- YPd4Al8 in I4/mmm: DFT (r2SCAN) total magnetic moment per atom 0.00 μB per atom
- B1 CaO: DFT (r2SCAN) total magnetic moment per atom 0.00 μB per atom
- LiCaAs in Pnma: r2SCAN+rVV10 total magnetic moment per atom 0.00 μB per atom
- Nb3Se4 in P6_3/m: DFT (r2SCAN) total magnetic moment per atom 0.00 μB per atom
- clinopyroxene CaNiGe2O6: r2SCAN+U total magnetic moment per atom 0.00 μB per atom
- BaMg4Au in Pmma: DFT (r2SCAN) total magnetic moment per atom 0.00 μB per atom
- ordered Sn0.5Ge0.5S2 in I-4: DFT (r2SCAN) total magnetic moment per atom 0.00 μB per atom
- CsHSeO4 in P21/c: DFT (r2SCAN) total magnetic moment per atom 0.00 μB per atom
- Ta3Nb2B6 in Cmmm: DFT (r2SCAN) total magnetic moment per atom 0.00 μB per atom
- YSc3O6 in P21/m: DFT (r2SCAN) total magnetic moment per atom 0.00 μB per atom
- Ag2CdSiSeS3 in Cm: hybrid DFT (HSE06) total magnetic moment per atom 0.00 μB per atom
- CdGa4Sb4Se in R3m: r2SCAN+rVV10 total magnetic moment per atom 0.00 μB per atom
- Fe2Co2Ge in R-3m: DFT (r2SCAN) total magnetic moment per atom 1.63 μB per atom
- Mn11Ge8 in Pnma: DFT (r2SCAN) total magnetic moment per atom 1.72 μB per atom [measured: saturation moment per atom = 0.029 μB (Mn11Cr8 type, ferromagnetic state above 150 K)]
- LaZnTl in P6_3/mmc: DFT (r2SCAN) total magnetic moment per atom 0.00 μB per atom
- MgSeO4 in Pnma: DFT (r2SCAN) total magnetic moment per atom 0.00 μB per atom
- Mn5Co6Si in Immm: DFT (r2SCAN) total magnetic moment per atom 1.75 μB per atom
- K2NaAs in P63/mmc: r2SCAN+rVV10 total magnetic moment per atom 0.00 μB per atom
- RbCuO2 in Cmcm: DFT (r2SCAN) total magnetic moment per atom 0.00 μB per atom
- Ba2Ru2O7 in Fd-3m: DFT (r2SCAN) total magnetic moment per atom 0.03 μB per atom
- MoMnAs2 in P2_1/m: DFT (r2SCAN) total magnetic moment per atom 0.00 μB per atom
- PbZrO4 in Cmmm: DFT (r2SCAN) total magnetic moment per atom 0.00 μB per atom
- CaPb3Te4 in Cmmm: r2SCAN+rVV10 total magnetic moment per atom 0.00 μB per atom
- TbNiSi in Pnma: DFT (r2SCAN) (remark: 4f moments left out) total magnetic moment per atom 0.00 μB per atom